First-principles data

## clean anatase TiO$_2$(101) surface, surface Ti atom (bonded to 5 O, and to Cl of the adsorbate; 0.8 Å below the adsorbate-free surface's top heavy atom; one of 2 alike) beside intact adsorbed SiHCl3, adsorbate coverage of 0.86 per nm²
r2SCAN ΔSCF on r2SCAN+rVV10 geometries results
remark: its lab check passed, but had no case like this; at best metastable, as a reacted form is lower; less sure for a transition metal in a compound
titanium 2p3/2 core-electron binding energy shift (ΔCEBE) from the same level in the substrate: -0.11 eV
Ti 2p3/2 initial-state shift vs. the substrate line: -0.33 eV
final-state contribution to the Ti 2p3/2 core-level shift relative to the substrate peak: 0.22 eV